First-principles data

hybrid DFT (HSE06) gives the HfTeO5(110) surface [C2/c, No. 15] (top layer O, then O, O and Hf, from the bulk band edges) an ionisation energy of 8.64 eV.

hybrid DFT (HSE06) predicts that the cubic spinel zinc gallium oxide(111) surface (top layer a half layer of Ga, then Zn, from the bulk band edges) has an ionisation energy of 6.04 eV.

hybrid DFT (HSE06) gives the wolframite-type manganese(II) molybdate(010) surface [P2/c, No. 13] (top layer 2 O, then Mn, from the bulk band edges) an ionisation energy of 6.50 eV.

hybrid DFT (HSE06) gives the Sr3Al2Bi4(10-1) surface [C2/c, No. 15] (top layer AlBi, then Sr, from the bulk band edges) an ionisation energy of 3.68 eV.